Within HSE06 ΔSCF, an O atom (bonded to 1 Si at 1.59 Å and 1 Hf at 2.03 Å with an angle of 100°; 4.5 Å from the defect's centre; 0.8 Å into the amorphous SiO2 from the interface) at an O vacancy (charge 0; 0.4 Å into the orthorhombic Hf0.5Zr0.5O2 from the interface) in a stack of Hf₀.₅Zr₀.₅O₂ (orthorhombic, (100) orientation) on SiO₂ (amorphous) (remark: atoms' shifts narrowly missed their lab check; one small model of the interface; the alloy is an ordered stand-in) is found to have a core-level O 1s binding-energy shift (relative to the same atom without the defect) of -0.03 eV. Within HSE06 ΔSCF, an O atom (bonded to 4 Hf at 2.06 to 2.44 Å; 4.1 Å from the defect's centre; 2.8 Å into the amorphous HfO2 from the interface) at interstitial O (charge -2; 0.3 Å into the amorphous SiO2 from the interface) in a stack of HfO₂ on SiO₂ (both amorphous) (remark: atoms' shifts narrowly missed their lab check; one small model of the interface; includes a wider rearrangement of the stack; atoms move off their sites) is found to have a core-level O 1s binding-energy shift (relative to the same atom without the defect) of 0.07 eV. An O atom (neighbours Zn at 2.00 Å (which has 4 O), Zn at 2.01 Å (4 O), In at 2.14 Å (6 O), In at 2.34 Å (6 O)) in amorphous mixed oxide of indium, gallium and zinc in the atomic proportions 5:1:6 (pristine, quenched model 6) was studied in HSE06 ΔSCF on r2SCAN geometries (remark: not checked against measurements; a learned potential made the glass), where its core-level O 1s binding-energy shift (relative to its element's mean in the defect-free film) equals -0.05 eV. Within PBEsol ΔSCF on r2SCAN geometries, Al on Si's site next to P on Si's site in ZrSiO4 in I41/amd (charge 0, atom: O with 1 P at 1.54 Å and 2 Zr at 2.22 to 2.37 Å, 1.5 Å from the defect) (remark: such values missed their lab check) is found to have a core-level O 1s binding-energy shift (relative to the perfect crystal) of 1.04 eV.